Compound & Space group & Case & Theory & Remark & Result \\
\hline
monoclinic Sn$_{5}$BiSe$_{6}$ & C2/m, no. 12 & substitutional In impurity at the Sn site (InSn) (site 3 of 3), sublattice concentration 1/20 & r²SCAN & doubtful: the cells may differ in a second way, such as a distortion that only some of them made, so their differences needn't come from the stated change & ΔE$_{sub}$ -0.8 eV \\
tetragonal CaNi$_{2}$SiAs & I4mm, no. 107 & - & BLYP & - & near-Fermi-level density of states (DOS, window half-width ≈ 0.2 eV) 0.621 states/eV per atom \\
BaRu2O6 & Pbam & - & PBEsol+DMFT & - & maximum long-time d-shell magnetic moment in the paramagnetic phase 0.530 μ_B; highest instantaneous on-site magnetic moment of the d electrons 1.763 μ_B; quasiparticle mass enhancement factor m*/m$_{b}$ 1.469 \\
rhombohedral La$_{8}$PtAs$_{3}$Te$_{4}$ & R$\bar{3}$m, no. 166 & - & HSE03 & - & near-Fermi-level density of states (DOS, window half-width ≈ 0.4 eV) 0.529 states/eV per atom \\